{"formula": "Cu2MnO5", "sg": "P-1", "xc": "r2SCAN+U", "Mn–O nearest-neighbor distance [Å]": 1.64, "Cu–O nearest-neighbor distance [Å]": 1.85}
{"formula": "NaZn4P3", "sg": "R-3m", "xc": "r2SCAN", "Bader volume averaged over Na sites [Å3]": 9.3, "Bader volume averaged over Zn sites [Å3]": 14.5, "Bader volume averaged over P sites [Å3]": 26.8}
{"formula": "Cs3Pr2TbTe6", "sg": "C2/m", "xc": "r2SCAN+rVV10", "mean Bader effective charge QB of Cs [e]": 0.76, "mean Bader effective charge QB of Pr [e]": 1.79, "mean Bader effective charge QB of Tb [e]": 1.80, "mean Bader effective charge QB of Te [e]": -1.28}
{"formula": "Ca2Pt4Ga3Sn", "sg": "P-4m2", "xc": "r2SCAN", "bulk modulus B0 [GPa]": 116}
{"formula": "La6NTe5", "sg": "C2/m", "xc": "r2SCAN+rVV10", "interband imaginary permittivity ε″ at 3 eV": 4.6, "interband imaginary permittivity ε″ at 5 eV": 8.5}
{"formula": "Li3Sc2PuSe6", "sg": "C2/m", "xc": "r2SCAN", "electron effective mass mn* (density of states) [m_0]": 12, "NC (300 K) [per cm³]": 1.1e+21, "gap to the next-higher conduction band in the same spin channel [eV]": 0.04, "valence-band density-of-states effective mass [m_0]": 19, "VB effective density of states at room temperature [per cm³]": 2e+21, "energy separation to the next valence band of the same spin [eV]": 0.06}
{"formula": "Gd2Ni2In", "sg": "Cmmm", "xc": "r2SCAN", "5s-projected electron count per In site in the occupied bands": 1.2, "occupied In 5s band center relative to the Fermi level [eV]": -5.63, "5p-projected electron count per In site in the occupied bands": 2.2, "occupied In 5p band center relative to the Fermi level [eV]": -1.96}
{"formula": "Mg4GaSn2", "sg": "I4/mmm", "xc": "r2SCAN", "interband imaginary permittivity ε″ at 3 eV": 17, "interband imaginary permittivity ε″ at 5 eV": 2.6}
{"formula": "NaCrF6", "sg": "Pnma", "xc": "HSE06", "highest Cr on-site moment magnitude within atom-centered spheres [μ_B]": 0.84}
{"formula": "Au2In3Al", "sg": "P-4m2", "xc": "r2SCAN", "unscreened free-electron (Drude) plasma energy [eV]": 7.38, "lowest unscreened intraband plasma energy over electric-field directions [eV]": 7.24, "ħω of the lowest plasmon [eV]": 10.75, "solar absorptance of an opaque sample [%]": 27, "visible light transmittance of a 10 nm film [%]": 16, "hyperbolic bandwidth [eV]": 0.00}
{"formula": "V3AlC", "sg": "Pnma", "xc": "r2SCAN", "mean Bader effective charge QB of V [e]": 0.71, "mean Bader effective charge QB of Al [e]": -0.24, "mean Bader effective charge QB of C [e]": -1.88}
{"formula": "TlCdAsTe3", "sg": "P21/m", "xc": "r2SCAN+rVV10", "principal EFG component Vzz at the Tl site [×10²¹ V/m²]": 5.90, "thallium electric field gradient (EFG) asymmetry parameter": 0.21, "principal EFG component Vzz at the Cd site [×10²¹ V/m²]": -2.87, "cadmium electric field gradient (EFG) asymmetry parameter": 0.62, "principal EFG component Vzz at the As site [×10²¹ V/m²]": -6.27, "arsenic electric field gradient (EFG) asymmetry parameter": 0.62}